DFT results

dielectric-dependent PBE0 run on a-Al2Zr2O7 deposited on GaN (remark: a learned potential made the glass) finished: theoretical insulator band gap = 6.33 eV
dielectric-dependent PBE0 run on a-Al2O3 deposited on GaN (remark: a learned potential made the glass) finished: theoretical insulator band gap = 7.25 eV
dielectric-dependent PBE0 run on amorphous Si3N4 on 4H-SiC (remark: a learned potential made the glass) finished: theoretical insulator band gap = 4.66 eV
dielectric-dependent PBE0 run on amorphous Y0.9Si0.1O1.55 on GaN (remark: a learned potential made the glass) finished: theoretical insulator band gap = 6.02 eV
dielectric-dependent PBE0 run on a-P0.7Si0.3O2.35 deposited on 4H-SiC (remark: a learned potential made the glass) finished: theoretical insulator band gap = 9.71 eV
dielectric-dependent PBE0 run on amorphous B1O1.09N0.27 on GaN (remark: a learned potential made the glass) finished: theoretical insulator band gap = 8.37 eV
dielectric-dependent PBE0 run on amorphous SiO2 on GaN (remark: a learned potential made the glass) finished: theoretical insulator band gap = 9.83 eV
dielectric-dependent PBE0 run on amorphous Si1O1.71N0.19 on GaN (remark: a learned potential made the glass) finished: theoretical insulator band gap = 8.55 eV
dielectric-dependent PBE0 run on a-Ge0.9Zr0.1O2 deposited on GaN (remark: a learned potential made the glass) finished: theoretical insulator band gap = 6.53 eV
dielectric-dependent PBE0 run on a-Al0.6B0.4O0.6N0.6 deposited on GaN (remark: a learned potential made the glass) finished: theoretical insulator band gap = 5.67 eV
dielectric-dependent PBE0 run on amorphous Al0.5Sc0.5O0.91N0.39 on GaN (remark: a learned potential made the glass) finished: theoretical insulator band gap = 4.89 eV
dielectric-dependent PBE0 run on amorphous Si0.6Sn0.4O2 on GaN (remark: a learned potential made the glass) finished: theoretical insulator band gap = 6.06 eV
dielectric-dependent PBE0 run on a-Al0.9B0.1O0.6N0.6 deposited on GaN (remark: a learned potential made the glass) finished: theoretical insulator band gap = 4.98 eV
dielectric-dependent PBE0 run on a-Si0.7Be0.3O1.7 deposited on GaN (remark: a learned potential made the glass) finished: theoretical insulator band gap = 9.05 eV
dielectric-dependent PBE0 run on a-Hf0.5Si0.5O1.22N0.52 deposited on GaN (remark: a learned potential made the glass) finished: theoretical insulator band gap = 5.49 eV
dielectric-dependent PBE0 run on a-Ca0.8Hf0.2O1.2 deposited on GaN (remark: a learned potential made the glass) finished: theoretical insulator band gap = 5.22 eV
dielectric-dependent PBE0 run on a-Ga2O3 deposited on GaN (remark: a learned potential made the glass) finished: theoretical insulator band gap = 4.69 eV
dielectric-dependent PBE0 run on a-Si0.9P0.1O2.05 deposited on GaN (remark: a learned potential made the glass) finished: theoretical insulator band gap = 9.72 eV
dielectric-dependent PBE0 run on a-Al0.9La0.1O1.5 deposited on 4H-SiC (remark: a learned potential made the glass) finished: theoretical insulator band gap = 7.07 eV